Calculated properties

Compound, Space group, Case, Functional, Remark, Result
gas-phase dissociative electron attachment e⁻ + GeMe3(dmp) → GeMe2(dmp) + CH3⁻, -, dmp: 3-dimethylaminopropyl, PBE0-D3(BJ)//ωB97X-D3(BJ), not checked against measurements, reaction threshold energy from thermochemistry at 0 K 3.35 eV
tungsten hemicarbide, P-31m, "F_i center, most stable site, F next to 8 C and 6 W", DFT (r2SCAN), -, "F vibrational energy ħω (lowest of three modes, frozen host lattice) 13 meV; energy quantum of the second-highest of the three localised fluorine vibrations with the host held fixed 13 meV; vibrational quantum hν of F in a rigid host (stiffest of three modes) 45 meV"
amorphous oxide of Ga and Zn in the atomic ratio 5:1, -, "O atom (bonded to 3 Ga; 2.64 Å from the defect) at interstitial H (charge +1; as a hydroxyl; nearest metals Ga at 2.4 Å, Ga at 2.5 Å, Ga at 2.5 Å, Zn at 3.0 Å and Ga at 3.1 Å)", DFT (r2SCAN), "not checked against measurements; a learned potential made the glass; without the cell's charged background, about 0.2 eV higher per unit of positive charge; with the core hole its sign may differ", "ΔEB(O 1s, initial state) with respect to the pristine-film O average 0.72 eV; initial-state O 1s core-level binding energy shift relative to the same atom in the defect-free structure 0.20 eV"
"hydroxylated α-Al2O3(1-102), with 4.1 terminal OH and 4.1 bridging OH per nm², after replacing 5.8 OH per nm² by Br", -, 1.22 nm² cell, r2SCAN+rVV10, "a rebuilt layer, which a real surface needn't reach; the starting surface has a lower form", "modification-induced vacuum level shift, measured against the potential deep inside the slab 2.19 eV"
short-circuited Co/wz-ZnO/Co heterostructure with all layers (0001)-oriented, -, "8 cation planes thick, hcp Co strained to fit the film, abrupt single-domain model", r2SCAN+rVV10, "this method missed its lab check; an electrode reconstructed; carriers spilled into the film in r2SCAN+rVV10, so barriers and fields reflect a pinned band edge, not the interface; includes any change in the interface's bonding", n-type Schottky barrier for P away from the electrode relative to P toward it -1.01 eV; effective electrode screening length (λ_eff) -0.049 Å
gaseous MgH(NH2), -, name: amidohydridomagnesium, binary-encounter-Bethe (BEB) theory on G0W0 levels//ωB97X-D3(BJ), not checked against measurements, electron kinetic energy at the ionisation cross-section peak (E_peak) 60 eV
CF2 on GaN(0001) carrying F at a 3:4 ratio to the top Ga atoms, -, "coverage 0.95 per nm², intact", ωB97M-V//r2SCAN+rVV10, not checked against measurements; the slab has an unscreened polarization field; a bond of the surface opens, "energy of adsorption, negative when adsorption is favorable -2.00 eV"
wurtzite aluminium nitride, P63mc, "Si_Al–Ti_Al, charge 0, spin 1, about C1 symmetry", r2SCAN on HSE06 geometries, -, total net spin on aluminum atoms 0.17 electrons; total net spin on nitrogen atoms 0.26 electrons; total net spin on silicon atoms 0.02 electrons; total net spin on titanium atoms 1.55 electrons
reaction AlH(CH3)2* → AlH(CH3)* + CH3* on Al-terminated θ-CuAl2(001) precovered with 3.8 (Cp) per nm², -, 1.83 nm² cell, harmonic transition-state theory on RPBE//rev-vdW-DF2, "the barrier may be far too high, as the path may not begin at the reactant's lowest pose; the saddle has no imaginary mode on a rigid slab; the surface itself rearranges; the layer rearranges into a higher form than its reference, and a lower one may exist; the search may have missed a lower arrangement of the layer", "log10 of the reactive sticking coefficient at 300 °C, neglecting site blocking by the layer -23.8"
an As vacancy near the interface of HfO2 on Ga-terminated GaAs(001), -, "1.8 Å into the GaAs from interface 1, the upper cation-terminated (001) face of GaAs against HfO2, at a site bonded to 4 Ga", DFT (r2SCAN), one site in one model; one charge is only metastable; includes a wider rearrangement of the stack; not converged with the cell's size; the same calculation in HSE06 missed its lab check, thermodynamic charge-state transition energy (-1/-2) from the valence band top of GaAs 1.33 eV
polar orthorhombic (Pca21) Hf0.5Zr0.5O2, -, "(101) film at 0% biaxial strain, one quasi-random Hf16Zr16O64 cell, uniform polarization reversal with oxygen crossing the cation planes, through Pbcm", r2SCAN+rVV10, -, transition-state cell volume normalized per cation site 32.97 Å3; calculated band gap Eg (at the transition state) 4.66 eV
amorphous oxide of Ga and Zn in the atomic ratio 1:5, -, "Zn atom (neighbours O at 1.96, 2.04, 2.10 and 2.30 Å; H at 1.68 Å; nearest metal Zn at 2.67 Å; 1.68 Å from the defect) at interstitial H (charge -1; as H on metal; nearest metals Zn at 1.7 Å, Zn at 1.8 Å, Zn at 2.8 Å, Zn at 3.3 Å and Zn at 3.4 Å)", LAK ΔSCF on r2SCAN geometries, "not checked against measurements; a learned potential made the glass; usually not the lowest form at this charge; without the cell's charged background, about 0.2 eV higher per unit of positive charge", XPS chemical shift ΔEb of the Zn 2p level relative to its mean in the defect-free film -0.32 eV
amorphous In-Ga oxide (In:Ga = 2:1), -, "O atom (bonded to 2 In and 1 Ga; 2.79 Å from the defect) at interstitial H (charge -1; as a hydroxyl; nearest metals Ga at 2.3 Å, Ga at 2.4 Å, In at 2.6 Å, In at 2.8 Å and Ga at 3.0 Å)", LAK on r2SCAN geometries, "such values missed their lab check; a learned potential made the glass; it may ionize in a larger cell; metals trap two of the electrons, and in HSE06 such forms are almost never as stable as charge +1; includes a lasting rearrangement of the glass", NQCC C_Q for ¹⁷O 5.02 MHz
β-Si3N4(0001) with 6.0 NH2 and 6.0 NH per nm², -, "N atom (in C4H13N2Si; bonded to 2 H and Si; accepting an H bond from N) of the adsorbed product of the step N-SiH2(NHtBu)* + NH2 → N-SiH(NH2)(NHtBu)* + H (earlier: SiH2(NHtBu)2 binds at N-H and loses NHtBu as tBuNH2), coverage 0.67 per nm²", r2SCAN ΔSCF on r2SCAN+rVV10 geometries, not checked against measurements; the product may have lower forms, "core-level N 1s binding-energy shift (relative to N bonded to H, C and Si in gaseous SiH2(NHtBu)2) -0.78 eV; initial-state part of the N 1s shift (relative to N bonded to H, C and Si in gaseous SiH2(NHtBu)2) -0.33 eV; final-state (screening) part of the N 1s shift (relative to N bonded to H, C and Si in gaseous SiH2(NHtBu)2) -0.45 eV"
hydroxylated m-HfO2(001) with 7.6 bridging OH per nm², -, "reaction O-H* + O-GaMe2* → (O)2GaMe* + CH4 (later ligand exchange; following O-H* + GaMe3 → O-GaMe2* + CH4; the grafted Ga is bonded to two O of the surface), 1.06 nm² cell", HSE06-D3(BJ)//r2SCAN+rVV10, not checked against measurements, "E_rxn to the separated products, at the best site found -0.26 eV"
Nb diffusion along the Σ7 (21-30)[0001] symmetric tilt grain boundary in hcp Ru, -, -, DFT-PBEsol, the same calculation in r2SCAN missed its lab check, "diffusion activation energy along [4-510], including any defect formation 4.47 eV"
the gas-phase protolysis MoI4 + CH3CH(CH3)OH → Mo(CH3CH(CH3)O)I3 + HI, -, -, PBE0-D3(BJ)//ωB97X-D3(BJ), the same calculation in ωB97M-V missed its lab check on activation energies; the saddle lies below the separated products, ΔH‡(298 K) relative to separated reactants on the triplet surface 14.5 kJ mol⁻¹
Si(001)–SiO2 interface, -, Si atom (bonded to 1 H at 1.45 Å and 3 O at 1.62 to 1.65 Å; bonded to the added H; 1.9 Å into the amorphous SiO2 from the interface) at a regular Si-Si bond with added 2 H (charge 0; 1.2 Å into the amorphous SiO2 from the interface) in a stack, hybrid DFT (HSE06), one small model of the interface, ground-state Si partial charge from intrinsic atomic orbitals 1.55 e
amorphous InGaZnO4 (cooled at 3 K/ps), -, "H atom (neighbours In at 1.77 Å (which has 3 O), Ga at 1.94 Å (4 O); nearest O at 2.30 and 2.65 Å) at an O vacancy with one H 2.5 Å away (charge 0; as H on metal; the missing O was bonded to 3 In; the metals nearest to the vacant site are In at 2.1 Å, In at 2.1 Å, In at 2.2 Å, Zn at 2.9 Å and Ga at 3.5 Å)", LAK on r2SCAN geometries, not checked against measurements; a learned potential made the glass; it may ionize in a larger cell; this form is never the stable one in HSE06, isotropic ¹H HFCC 105 MHz; principal hyperfine parameter Aii of ¹H (smallest in magnitude) 103 MHz; second-strongest principal hyperfine coupling to the hydrogen-1 nucleus 104 MHz; largest-magnitude principal value of the ¹H hyperfine tensor 108 MHz
amorphous oxide with a metal composition of In:Ga:Zn = 1:4:1, -, "O atom (bonded to 1 In, 2 Ga and 1 Zn; 3.22 Å from the defect) at interstitial H (charge +1; as a hydroxyl; nearest metals Ga at 2.4 Å, In at 2.7 Å, Ga at 3.0 Å, Zn at 3.1 Å and Ga at 3.4 Å)", DFT (r2SCAN), such values missed their lab check; a learned potential made the glass, NQCC C_Q for ¹⁷O -1.64 MHz; electric field gradient asymmetry parameter 0.33
amorphous oxide with a metal composition of In:Ga:Zn = 5:1:6, -, "Zn atom (bonded to 5 O; 3.54 Å from the defect) at interstitial H (charge -1; as H on metal; nearest metals Zn at 1.7 Å, In at 1.9 Å, Zn at 2.2 Å, Zn at 3.3 Å and Zn at 3.3 Å)", LAK on r2SCAN geometries, such values missed their lab check; a learned potential made the glass; usually not the lowest form at this charge, ⁶⁷Zn quadrupolar coupling constant C_Q -9.2 MHz
α-cristobalite SiO2(101) with 4.9 single silanols per nm², -, "band of the Si-O stretch of OH bonded to Mo and Si (one mode per cell) at the reacting site after the step O-MoOCl3* + H → O-MoOCl2* + HCl (earlier: MoOCl4 binds at O-H and loses Cl as HCl), 1.6 nm² cell", r2SCAN+rVV10, the product may have lower forms, mean bond length ⟨r⟩ of the stretching bonds 1.675 Å; longitudinal Cartesian force constant between the bonded atoms 19.0 eV/Å²
activated complex through which GeH4 and Al(C2H5)3 exchange ligands in the gas phase to form GeH3CH2CH3 and AlH(C2H5)2, -, singlet path, ωB97X-D3(BJ), -, absolute frequency of the imaginary mode 348 cm^-1; Ge–Al bond length (additional bond between the reactants) 2.69 Å; Ge-Al MBO (additional reactant–reactant bond) 0.32; total Hirshfeld charge of the reactant 1 fragment 0.00 e
amorphous oxide with a metal composition of In:Ga:Zn = 1:1:4, -, "O atom (neighbours Zn at 1.95 Å (which has 4 O), Zn at 1.95 Å (4 O), Zn at 1.98 Å (3 O), Zn at 2.03 Å (4 O); 2.63 Å from the defect) at an O vacancy (charge +1; the missing O was bonded to 4 Zn; nearest metals Zn at 1.8 Å, Zn at 2.1 Å, Zn at 3.1 Å, Zn at 3.2 Å and In at 3.4 Å)", HSE06 on r2SCAN geometries, not checked against measurements; a learned potential made the glass; it may ionize in a larger cell; this form is never the stable one in HSE06, isotropic component of the ¹⁷O hyperfine tensor -79.6 MHz; principal value of A(¹⁷O) with the smallest magnitude -69.4 MHz; ¹⁷O hyperfine principal value (intermediate in magnitude) -69.7 MHz; largest-magnitude principal value of the ¹⁷O hyperfine tensor -99.9 MHz